Simulation summary

With HSE06 + SOC, we obtain for Cu₂CdSiTe₂S₂ (space group #42) a undoped Seebeck coefficient (a, 600 K) of -15 μV/K. Calculations on WSe2 (space group P-6m2) with HSE06 + SOC yield a undoped Seebeck coefficient (a, 600 K) of -25 μV/K, a undoped Seebeck coefficient (a, 900 K) of 10 μV/K and a undoped Seebeck coefficient (c, 600 K) of -656 μV/K. Calculations on Nb5Ga13 (space group Cmmm) with HSE06 + SOC yield a undoped Seebeck coefficient (c, 300 K) of 6 μV/K, a undoped Seebeck coefficient (c, 600 K) of 12 μV/K and a undoped Seebeck coefficient (c, 900 K) of 18 μV/K. Calculations on ordered W₀.₅Mo₀.₅S₂ (space group #187) with HSE06 + SOC yield a undoped Seebeck coefficient (a, 600 K) of -238 μV/K, a undoped Seebeck coefficient (a, 900 K) of -122 μV/K, a undoped Seebeck coefficient (c, 600 K) of 803 μV/K and a undoped Seebeck coefficient (c, 900 K) of 250 μV/K. With r2SCAN + SOC, we obtain for InP₅ (space group #26) (remark: The undoped crystal's own electrons and holes change the coefficient by 10 μV/K or more up to 10¹⁸ per cm³ at 600 K and up to 10¹⁹ at 900 K, and the second set's often at heavier doping and lower temperature too. Those values hang on the gap, and on giving electrons and holes the same relaxation time. r2SCAN usually makes a gap too narrow. HSE06 gives these bands a gap of 0.90 eV) a undoped Seebeck coefficient (c, 900 K) of 3 μV/K. With r2SCAN + SOC, we obtain for SiAs₄Te₇ (space group #164) (remark: The undoped crystal's own electrons and holes change the coefficient by 10 μV/K or more up to 10¹⁹ per cm³ at 300 K, up to 10²⁰ at 600 K and up to 10²⁰ at 900 K, and the second set's often at heavier doping and lower temperature too. Those values, of which some even have their sign reversed, hang on the gap, and on giving electrons and holes the same relaxation time. r2SCAN usually makes a gap too narrow. HSE06 gives these bands a gap of 0.17 eV) a undoped Seebeck coefficient (300 K) of 94 μV/K and a undoped Seebeck coefficient (600 K) of 4 μV/K. Calculations on ordered Mg₀.₂Zn₀.₈O (space group #156) with r2SCAN + SOC yield a undoped Seebeck coefficient (c, 900 K) of -783 μV/K. With r2SCAN + SOC, we obtain for BaNpO₄(OH)·H₂O (space group #2) (remark: The undoped crystal's own electrons and holes change the coefficient by 10 μV/K or more up to 10¹⁹ per cm³ at 900 K, and the second set's often at heavier doping and lower temperature too. Those values, of which some even have their sign reversed, hang on the gap, and on giving electrons and holes the same relaxation time. r2SCAN usually makes a gap too narrow. HSE06 gives these bands a gap of 3.18 eV; The electrons are so heavy that they may hop rather than move in bands, which the calculation assumes) a undoped Seebeck coefficient (second, 900 K) of 805 μV/K. Calculations on K₂PtTe₂ (space group #71) with HSE06 + SOC yield a undoped Seebeck coefficient (600 K) of -312 μV/K and a undoped Seebeck coefficient (900 K) of -279 μV/K. With r2SCAN + SOC, we obtain for Ca₃Ga₅ (space group #63) (remark: The undoped crystal's own electrons and holes change the coefficient by 10 μV/K or more up to 10²¹ per cm³ at 300 K, up to 10²¹ at 600 K and up to 10²¹ at 900 K, and the second set's often at heavier doping and lower temperature too. Those values hang on the overlap, and on giving electrons and holes the same relaxation time. r2SCAN can close a real gap. HSE06 gives these bands no gap) a undoped Seebeck coefficient (b, 300 K) of 2 μV/K. With HSE06 + SOC, we obtain for diantimony trisulfide (space group #166) a undoped Seebeck coefficient (a, 300 K) of -694 μV/K and a undoped Seebeck coefficient (c, 300 K) of 702 μV/K. Calculations on PbTe₂ (space group #205) with r2SCAN + SOC (remark: The undoped crystal's own electrons and holes change the coefficient by 10 μV/K or more up to 10¹⁹ per cm³ at 300 K, up to 10²⁰ at 600 K and up to 10²¹ at 900 K, and the second set's often at heavier doping and lower temperature too. Those values, of which some even have their sign reversed, hang on the gap, and on giving electrons and holes the same relaxation time. r2SCAN can close a real gap. HSE06 gives these bands no gap) yield a undoped Seebeck coefficient (300 K) of -8 μV/K. Calculations on MgOs₃B₄ (space group #63) with r2SCAN + SOC (remark: The undoped crystal's own electrons and holes change the coefficient by 10 μV/K or more up to 10²¹ per cm³ at 300 K, up to 10²¹ at 600 K and up to 10²¹ at 900 K, and the second set's often at heavier doping and lower temperature too. Those values, of which some even have their sign reversed, hang on the overlap, and on giving electrons and holes the same relaxation time. r2SCAN can close a real gap. HSE06 gives these bands no gap) yield a undoped Seebeck coefficient (c, 900 K) of 3 μV/K. With r2SCAN + SOC, we obtain for 2H-moly disulfide (remark: The undoped crystal's own electrons and holes change the coefficient by 10 μV/K or more up to 10¹⁸ per cm³ at 900 K, and the second set's often at heavier doping and lower temperature too. Those values hang on the gap, and on giving electrons and holes the same relaxation time. r2SCAN usually makes a gap too narrow. HSE06 gives these bands a gap of 1.46 eV) a undoped Seebeck coefficient (600 K) of -94 μV/K. With r2SCAN + SOC, we obtain for RbC8 (space group Fddd) (remark: The undoped crystal's own electrons and holes change the coefficient by 10 μV/K or more up to 10²¹ per cm³ at 300 K, up to 10²¹ at 600 K and up to 10²¹ at 900 K, and the second set's often at heavier doping and lower temperature too. Those values, of which some even have their sign reversed, hang on the overlap, and on giving electrons and holes the same relaxation time. r2SCAN can close a real gap. HSE06 gives these bands no gap) a undoped Seebeck coefficient (c, 300 K) of -2 μV/K, a undoped Seebeck coefficient (c, 600 K) of -2 μV/K and a undoped Seebeck coefficient (c, 900 K) of -2 μV/K. Calculations on ordered GeTe₀.₅Se₀.₅ (space group #166) with HSE06 + SOC yield a undoped Seebeck coefficient (a, 300 K) of 320 μV/K, a undoped Seebeck coefficient (a, 600 K) of 148 μV/K, a undoped Seebeck coefficient (a, 900 K) of 62 μV/K, a undoped Seebeck coefficient (c, 300 K) of 480 μV/K, a undoped Seebeck coefficient (c, 600 K) of 233 μV/K and a undoped Seebeck coefficient (c, 900 K) of 126 μV/K.